Calculated properties

Ba₃Si₆O₁₂N₂ (space group P3̄) by r2SCAN+rVV10 -> shear modulus μ 50 GPa, E 124 GPa